| Formula | Theory | Remark | Migration barrier of the pair of substitutional Cl and a vacancy on Ag sites [eV] | Migration barrier of the Cl interstitial or interstitialcy [eV] |
|---|---|---|---|---|
| bulk diffusion of Cl in fcc Ag | RPBE | the same calculation in r2SCAN missed its lab check | 0.65 | 0.20 |